Computed values

atomic N adsorbed on Rh(111) precovered with 4.0 C per nm², 1.01 nm² cell / rev-vdW-DF2 / shortest interfacial N–Rh bond, adsorbate N to surface Rh 1.91 Å